First-principles data

Ti2NbSn [P42/mmc], on the lattice of Ti2VSn; DFT-HSE06; near-Fermi-level density of states (DOS, window half-width ≈ 0.4 eV): 1.105 states/eV per atom
Hf2CoNiSi2Ge2 [Pm], Pm order with 50% unlike pairs; optPBE-vdW; near-Fermi-level density of states (DOS, window half-width ≈ 0.4 eV): 0.387 states/eV per atom
MnFe2PtNi2 [P4mm], +2% biaxial strain in the (001) plane; DFT-PBEsol (remark: doubtful); near-Fermi-level density of states (DOS, window half-width ≈ 0.4 eV): 0.961 states/eV per atom; highest spin magnetic moment among all atomic sites: 3.328 μB; strain energy: 6.282 meV atom⁻¹; average in-plane stress (σxx + σyy)/2 (tensile > 0): 4.085 GPa
intermetallic Ni3PdPt4Bi8 [No. 164]; DFT-PBEsol; near-Fermi-level density of states (DOS, window half-width ≈ 0.4 eV): 0.538 states/eV per atom